First-principles data

formula  symmetry  method  remark  highest-frequency Γ mode without LO–TO splitting [1/cm]
SnTl2Se2O8  R-3m  GGA-PBEsol  without LO-TO splitting  852